Simulation summary

Task: estimate the RPBE//rev-vdW-DF2 result for the reaction Ru(C2H5)Cp(CO)2(g) + 7/2 N2H4(g) → Ru(s) + 7 HCN(g) + 2 CO(g) + 17/2 H2(g) (remark: this method missed its lab check, putting depositions too far uphill).
Answer: electronic contribution to the reaction energy 8.69 eV, ΔG_rxn (200 °C, each gas at 1 bar) -2.38 eV, ΔG_rxn (300 °C, each gas at 1 bar) -4.18 eV and ΔG_rxn (400 °C, each gas at 1 bar) -6.01 eV

Q: What does ωB97X-D3(BJ) give for gaseous SiH(OEt)⁻ (doublet, anion of: ethoxohydridosilicon)?
A: The zero-point vibrational energy is 2.078 eV.

Q: What does r2SCAN give for an O atom (bonded to 1 In, 1 Ga and 2 Zn; 2.31 Å from the defect) at an O vacancy (charge 0; the missing O was bonded to 1 In and 2 Ga; nearest metals Ga at 1.4 Å, Ga at 1.5 Å, In at 2.3 Å, In at 3.3 Å and In at 3.7 Å) in InGaZnO4 quenched into the amorphous state at 270 K ps⁻¹ (remark: not checked against measurements; a learned potential made the glass; includes a lasting rearrangement of the glass; with the core hole its sign may differ)?
A: The O 1s XPS binding energy shift (initial-state approximation) referenced to the mean of all O sites in the defect-free film is 0.32 eV and the initial-state O 1s core-level binding energy shift relative to the same atom in the defect-free structure is 0.25 eV.

Q: What does B2GP-PLYP-D3(BJ)//ωB97X-D3(BJ) give for the gas-phase dissociative ionization e⁻ + PH2(NHtBu) → PH2 + NHtBu⁺ (rearranged) + 2 e⁻ (remark: not checked against measurements)?
A: The 0 K thermochemical threshold energy is 7.93 eV.

Q: What does PBE0-D3(BJ)/SMD//B3LYP-D4 give for the aqueous cleavage of the B-O bond of B(OH)2-OSi(OH)3 (a cluster model of borosilicate glass) by HF with acetic acid (microsolvated by 3 additional H2O, c(preassociated etchant) = 1 mol/L, associative path) (remark: this method missed its lab check; the change with temperature is unreliable)?
A: The log10 of the per-bond transition state theory rate in s⁻¹ at 80 °C with 1 M preformed etchant complex is 5.1.

Task: estimate the transition-state theory on ωB97M-V//r2SCAN+rVV10 result for HfCl4 adsorbed on a full inhibitor layer of (dimethylamino)trimethylsilane (bound by SiMe3(NMe2) + H* → SiC3H9* + C2H7N; 2.8 per nm²) on OH-terminated amorphous SiO2 (4.1 OH nm⁻²) (lateral cell area: 1.45 nm²) (remark: not checked against measurements; one patch of a glass that a learned potential made; the slab has a lower form; with estimated vibrations).
Answer: k_B T² d ln k_des/dT for molecular desorption at 250 °C 0.51 eV, log10(k_des/s⁻¹) for molecular desorption at 150 °C 10.4, log10(k_des/s⁻¹) for molecular desorption at 250 °C 11.6 and log10(k_des/s⁻¹) for molecular desorption at 350 °C 12.4

Q: What does r2SCAN give for a Zn atom (bonded to 4 O; 3.39 Å from the defect) at an O vacancy holding two H (charge +2; as one H on metal and a hydroxyl; the missing O was bonded to 2 In and 1 Ga; nearest metals In at 2.1 Å, In at 2.4 Å, Ga at 2.4 Å, Ga at 3.2 Å and Zn at 3.5 Å) in amorphous In-Ga-Zn-O (In:Ga:Zn = 3:1:2) (remark: not checked against measurements; a learned potential made the glass; without the cell's charged background, about 0.2 eV higher per unit of positive charge; with the core hole its sign may differ)?
A: The Zn 1s XPS binding energy shift (initial-state approximation) referenced to the mean of all Zn sites in the defect-free film is -0.13 eV and the initial-state Zn 1s core-level binding energy shift relative to the same atom in the defect-free structure is 0.21 eV.

Task: estimate the r2SCAN result for an In atom (with a share of the trapped electrons; neighbours O at 2.13, 2.16, 2.16, 2.29 and 2.30 Å; nearest metal Zn at 2.89 Å; 2.92 Å from the defect) at an O vacancy holding one H (charge -1; as H on metal; the missing O was bonded to 2 In and 2 Ga; nearest metals In at 2.0 Å, In at 2.3 Å, Ga at 2.3 Å, Ga at 2.3 Å and In at 2.9 Å) in amorphous In-Ga-Zn-O (In:Ga:Zn = 3:2:1) (remark: such values missed their lab check, which had only other elements; a learned potential made the glass; it may ionize in a larger cell; metals trap two of the electrons, and in HSE06 such forms are almost never as stable as charge +1; the sign means little, as η is near 1).
Answer: nuclear quadrupole interaction constant C_Q(¹¹⁵In) -134 MHz and η (EFG) 0.90